Calculated properties

- ytterbium-doped tetragonal ZrO2 (space group P42/nmc) with Yb on 12.5% of its cation sites and compensating vacancies on 3.12% of its O sites, no applied stress, one SQS realization with cell contents Zr28Yb4O62: DFT-HSE06 (remark: the same calculation in r2SCAN+rVV10 missed its lab check) mean static permittivity (at fixed strain) 33.8, lowest principal static permittivity (at fixed strain) 24.9, middle principal static permittivity (at fixed strain) 37.2, highest principal static permittivity (at fixed strain) 39.3
- magnesium-doped tetragonal HfO2 (space group P42/nmc) with Mg on 3.12% of its cation sites and compensating vacancies on 1.56% of its O sites, film constrained in plane to the (001) net of the polar phase, biaxially strained by -3%, own lowest-energy orientation, alloy modeled by one Hf31MgO63 SQS: DFT (LDA) (remark: the same calculation in r2SCAN+rVV10 missed its lab check; the tetragonal cell is distorted, and is tetragonal only on average) mean static permittivity (at fixed strain) 27.2, static permittivity normal to the film (at fixed strain, with its fourfold axis along the film's normal) 19.5, lowest principal static permittivity (at fixed strain) 19.4, middle principal static permittivity (at fixed strain) 25.7, highest principal static permittivity (at fixed strain) 36.5
- Pca2₁ HfO2 with 18.8% In on cation sites, compensated by vacancies on 4.69% of O sites, no applied stress, one SQS realization with cell contents Hf26In6O61: DFT (LDA) (remark: the polar phase is strongly distorted) mean static permittivity (at fixed strain) 25.7, static permittivity along the long axis a (at fixed strain) 20.2, static permittivity along b (at fixed strain) 23.4, static permittivity along the polar axis c (at fixed strain) 33.5
- rocksalt MgO, (111) film clamped to the lattice of TiN, space group Fm-3m, pseudocubic axes a ≤ b ≤ c, single domain at 0 K and fixed strain: DFT-PBEsol (remark: not checked against measurements; functionals give different space groups; r2SCAN+rVV10 misses the rise in permittivity seen in real (Be,Mg)O films) mean static permittivity 10.0, static permittivity normal to the film 10.0, static permittivity along a 10.0, static permittivity along b 10.0, static permittivity along c 10.0
- Ruddlesden-Popper Sr2TiO4 with 2 La for Sr and 2 Sc for Ti in 4 formula units, lowest arrangement found, stress-free, space group Pc, the ideal Ruddlesden-Popper cell's axes a ≤ b, single domain at 0 K and fixed strain: DFT-PBEsol (remark: the same calculation in r2SCAN+rVV10 missed its lab check) mean static permittivity 26.8, static permittivity along a 30.0, static permittivity along b 30.0, static permittivity along c 20.3
- anatase (TiO2)_8 containing 2 substitutional Te at Ti positions, single SQS, relaxed to zero stress, space group P-1, ideal anatase axes with a ≤ b, single domain at 0 K and constant strain: DFT (LDA) (remark: the same calculation in r2SCAN+rVV10 missed its lab check) mean static permittivity 40.3, static permittivity along a 25.1, static permittivity along b 54.2, static permittivity along c 41.5
- monoclinic HfO2, space group P21/c, doped with scandium (6.25% of cation sites) and containing 1.56% compensating oxygen vacancies, film constrained in plane to the (001) net of the polar phase, biaxially strained by -2%, own lowest-energy orientation, alloy modeled by one Hf30Sc2O63 SQS: DFT-r2SCAN (remark: not checked against measurements) mean static permittivity (at fixed strain) 16.6, static permittivity normal to the film (at fixed strain, with its long axis along the film's normal and its twofold axis in the film's plane) 14.7, mean optical permittivity 4.55, lowest principal static permittivity (at fixed strain) 14.2, middle principal static permittivity (at fixed strain) 17.5, highest principal static permittivity (at fixed strain) 18.2
- perovskite (CaTiO3)_8 containing 1 Ca-site La and 1 Ti-site Al, single stress-free SQS, space group P1, pseudocubic axes a ≤ b ≤ c, single-domain response at 0 K and constant strain: r2SCAN+rVV10 with PBEsol's Born charges and ε∞ (remark: this method missed its lab check; a very soft mode makes the permittivity uncertain along one axis; functionals disagree over twofold along one direction; the cell is polar, so this may be a frozen ferroelectric's response; r2SCAN+rVV10 overestimates undoped CaTiO3's permittivity) mean static permittivity 249, static permittivity along a 204, static permittivity along b 331, static permittivity along c 213